otherwise clean 2×1 surface of fully strained Si0.5Ge0.5(001) on Si, in-plane strain −2.0%, reaction Al(CH3)2* → AlCH3* + CH3* (decomposition of an adsorbed fragment; the group's CH3 moves to a surface Si atom that is three or more bonds from its site, and its Al atom bonds to a surface Si atom that is two bonds from its site) at the two atoms of one dimer (Si-Al(CH3)2 and Si-CH3), 2.36 nm² cell by r2SCAN+rVV10 (remark: one random arrangement of the alloy; the surface rearranged as it relaxed) -> transition-state interatomic distance of the C–Si bond made in the reaction 2.44 Å, transition-state interatomic distance of the Al–Si bond made in the reaction 2.93 Å, transition-state interatomic distance of the Al–C bond broken in the reaction 2.15 Å, minimum possible magnitude of the imaginary frequency at the saddle point 277 cm⁻¹